{"formula": "a-InGaZnO (In:Ga:Zn = 2:1:2)", "case": "Ga atom (bonded to 4 O at 1.82 to 1.88 Å) (the higher in coupling of 2 such), sample 1, generated by quenching, no defect introduced", "xc": "LAK on r²SCAN geometries", "remark": "such values missed their lab check; a learned potential made the glass", "quadrupole coupling C_Q of ⁷¹Ga [MHz]": -11.6}
{"formula": "amorphous InGaZnO4 of low density (5.24 g/cm³)", "case": "Ga atom (bonded to 4 O; 3.15 Å from the defect) at interstitial H (charge -1; as H on metal; nearest metals Ga at 1.6 Å, Ga at 2.5 Å, In at 2.7 Å, Ga at 3.2 Å and Ga at 3.8 Å)", "xc": "HSE06 on r²SCAN geometries", "remark": "such values missed their lab check; a learned potential made the glass; usually not the lowest form at this charge", "quadrupole coupling C_Q of ⁷¹Ga [MHz]": -15.1}
{"formula": "a-InGaO (In:Ga = 1:2)", "case": "Ga atom (bonded to 5 O; to 6 O without the defect; 3.74 Å from the defect) at an O vacancy (charge 0; the missing O was bonded to 1 In and 2 Ga; nearest metals Ga at 1.6 Å, Ga at 1.8 Å, In at 2.2 Å, Ga at 3.2 Å and Ga at 3.5 Å)", "xc": "r2SCAN", "remark": "such values missed their lab check; a learned potential made the glass", "quadrupole coupling C_Q of ⁷¹Ga [MHz]": -22.1, "field-gradient asymmetry η": 0.82}
{"formula": "a-Ga2O3", "case": "Ga atom (with a share of the trapped electrons; neighbours O at 1.91, 1.93 and 2.07 Å; nearest metal Ga at 2.58 Å; 1.48 Å from the defect) at an O vacancy (charge 0; the missing O was bonded to 3 Ga; nearest metals Ga at 1.5 Å, Ga at 1.7 Å, Ga at 2.2 Å, Ga at 3.3 Å and Ga at 3.5 Å)", "xc": "HSE06 on r²SCAN geometries", "remark": "such values missed their lab check; a learned potential made the glass", "quadrupole coupling C_Q of ⁷¹Ga [MHz]": -30.4, "field-gradient asymmetry η": 0.75}
{"formula": "a-InGaZnO (In:Ga:Zn = 1:3:2)", "case": "Ga atom (bonded to 4 O at 1.84 to 1.94 Å), sample 1, generated by quenching, no defect introduced", "xc": "LAK on r²SCAN geometries", "remark": "such values missed their lab check; a learned potential made the glass", "quadrupole coupling C_Q of ⁷¹Ga [MHz]": 16.5}
{"formula": "a-InGaZnO (In:Ga:Zn = 1:1:4)", "case": "Ga atom (bonded to 4 O; 3.77 Å from the defect) at interstitial H (charge +1; as a hydroxyl; nearest metals Zn at 2.5 Å, Zn at 2.5 Å, In at 2.6 Å, Zn at 2.7 Å and In at 2.7 Å)", "xc": "LAK on r²SCAN geometries", "remark": "such values missed their lab check; a learned potential made the glass; includes a lasting rearrangement of the glass", "quadrupole coupling C_Q of ⁷¹Ga [MHz]": 15.9}
{"formula": "a-GaZnO (Ga:Zn = 2:1)", "case": "Ga atom (bonded to 4 O at 1.81 to 1.91 Å) (the higher in coupling of 2 such), sample 2, generated by quenching, no defect introduced", "xc": "HSE06 on r²SCAN geometries", "remark": "such values missed their lab check; a learned potential made the glass", "quadrupole coupling C_Q of ⁷¹Ga [MHz]": 28.9}
{"formula": "a-InGaO (In:Ga = 1:5)", "case": "Ga atom (bonded to 4 O; 3.77 Å from the defect) at an O vacancy (charge +2; the missing O was bonded to 3 Ga; nearest metals Ga at 2.0 Å, Ga at 2.1 Å, Ga at 2.5 Å, In at 3.0 Å and Ga at 3.3 Å)", "xc": "HSE06 on r²SCAN geometries", "remark": "such values missed their lab check; a learned potential made the glass", "quadrupole coupling C_Q of ⁷¹Ga [MHz]": -22.6}
{"formula": "a-InGaO (In:Ga = 3:1)", "case": "Ga atom (bonded to 5 O at 1.85 to 2.08 Å), sample 3, generated by quenching, no defect introduced", "xc": "r2SCAN", "remark": "such values missed their lab check; a learned potential made the glass", "quadrupole coupling C_Q of ⁷¹Ga [MHz]": -6.8, "field-gradient asymmetry η": 0.62}
{"formula": "a-InGaZnO (In:Ga:Zn = 1:1:2)", "case": "Ga atom (bonded to 4 O; 2.59 Å from the defect) at an O vacancy (charge 0; the missing O was bonded to 2 In and 1 Ga; nearest metals In at 2.0 Å, In at 2.4 Å, Ga at 2.6 Å, Zn at 3.1 Å and In at 3.8 Å)", "xc": "r2SCAN", "remark": "such values missed their lab check; a learned potential made the glass", "quadrupole coupling C_Q of ⁷¹Ga [MHz]": 27.9, "field-gradient asymmetry η": 0.83}
{"formula": "a-GaZnO (Ga:Zn = 5:1)", "case": "Ga atom (with a share of the trapped electrons; neighbours O at 1.91, 1.91 and 1.92 Å; nearest metal Ga at 2.48 Å; 2.0 Å from the defect) at an O vacancy holding one H (charge -1; as H on metal; the missing O was bonded to 3 Ga; nearest metals Ga at 1.3 Å, Ga at 2.0 Å, Ga at 2.4 Å, Ga at 3.0 Å and Ga at 3.5 Å)", "xc": "HSE06 on r²SCAN geometries", "remark": "such values missed their lab check; a learned potential made the glass; metals trap two of the electrons, and in HSE06 such forms are almost never as stable as charge +1; the sign means little, as η is near 1", "quadrupole coupling C_Q of ⁷¹Ga [MHz]": 28.7, "field-gradient asymmetry η": 0.94}
{"formula": "a-InGaZnO (In:Ga:Zn = 2:1:1)", "case": "Ga atom (bonded to 4 O at 1.80 to 1.86 Å), sample 1, generated by quenching, no defect introduced", "xc": "HSE06 on r²SCAN geometries", "remark": "such values missed their lab check; a learned potential made the glass; the sign means little, as η is near 1", "quadrupole coupling C_Q of ⁷¹Ga [MHz]": -15.0}
{"formula": "a-InGaO (In:Ga = 1:1)", "case": "Ga atom (bonded to 5 O; 3.17 Å from the defect) at an O vacancy holding two H (charge +2; as one H on metal and a hydroxyl; the missing O was bonded to 1 In and 2 Ga; nearest metals In at 2.0 Å, Ga at 2.2 Å, Ga at 2.2 Å, Ga at 3.2 Å and In at 3.3 Å)", "xc": "HSE06 on r²SCAN geometries", "remark": "such values missed their lab check; a learned potential made the glass; the structure isn't a minimum in HSE06", "quadrupole coupling C_Q of ⁷¹Ga [MHz]": 20.6}
{"formula": "a-InGaZnO (In:Ga:Zn = 1:2:1)", "case": "Ga atom (bonded to 5 O; 3.82 Å from the defect) at interstitial H (charge -1; as H on metal; nearest metals Zn at 1.6 Å, In at 2.2 Å, Ga at 2.2 Å, Ga at 3.3 Å and Zn at 3.6 Å)", "xc": "LAK on r²SCAN geometries", "remark": "such values missed their lab check; a learned potential made the glass; usually not the lowest form at this charge; includes a lasting rearrangement of the glass; the sign means little, as η is near 1", "quadrupole coupling C_Q of ⁷¹Ga [MHz]": -21.2}
{"formula": "amorphous In-Ga-Zn oxide (In:Ga:Zn = 1:3:6)", "case": "Ga atom (with a share of the trapped electrons; neighbours O at 1.88, 1.88 and 1.91 Å; nearest metal Ga at 2.53 Å; 1.62 Å from the defect) at an O vacancy (charge 0; the missing O was bonded to 1 In, 2 Ga and 1 Zn; nearest metals Ga at 1.6 Å, Ga at 1.7 Å, Zn at 1.8 Å, In at 2.8 Å and Ga at 3.2 Å)", "xc": "LAK on r²SCAN geometries", "remark": "such values missed their lab check; a learned potential made the glass", "quadrupole coupling C_Q of ⁷¹Ga [MHz]": -9.6, "field-gradient asymmetry η": 0.60}
{"formula": "a-InGaZnO (In:Ga:Zn = 2:2:1)", "case": "Ga atom (bonded to 4 O; 3.42 Å from the defect) at interstitial H (charge +1; as a hydroxyl; nearest metals Zn at 2.4 Å, In at 2.4 Å, Zn at 2.6 Å, Ga at 2.7 Å and Zn at 2.9 Å)", "xc": "r2SCAN", "remark": "such values missed their lab check; a learned potential made the glass", "quadrupole coupling C_Q of ⁷¹Ga [MHz]": 30.8, "field-gradient asymmetry η": 0.67}